Simulation summary

PBE predicts that trigonal MgCdTe2 (P3m1) has a calculated Eg of 1.24 eV. PBE predicts that rhombohedral CaB2PtO6 (R-3) (biaxial ε∥ = +1.5%, (10-10) plane) has a calculated Eg of 2.13 eV.